interstitial B at the Σ3 (111)[1-10] symmetric tilt grain boundary in CsCl-type RuAl, 1.62 solute atoms per nm² by r²SCAN (remark: the solute changed the boundary's structure) -> shortest B-Ru distance 1.94 Å, shortest B-Al distance 2.16 Å, Bader charge of the B solute -0.41 e, expansion normal to the boundary, relative to the clean one 0.14 Å